Calculated properties

| Crystal | Symmetry | System | Functional | Result |
|---|---|---|---|---|
| alpha-strontium metatantalate(201) surface | - | - | band alignment (HSE06, as a correction to r2SCAN) | barrier for electrons from cubic SiC by HSE06 1.96 eV; barrier for holes from cubic SiC by HSE06 0.64 eV; limiting barrier from cubic SiC by HSE06 at the most stable face 0.64 eV |
| MgCd2Te3 | Cc, #9 | neutral Mg monovacancy (V_Mg), Mg-rich | r²SCAN | formation energy 4.0 eV |
| Tl2ZnSnS4 | I-42m, #121 | - | r2SCAN+rVV10 | shear modulus 17 GPa; Young's modulus 45 GPa |
| NiAu3 | P4/mmm, #123 | - | r²SCAN | density 17.08 g/cm³; energy above competing phases 59 meV/atom; cohesive energy 3.64 eV/atom; states at Fermi level 0.20 per eV per atom |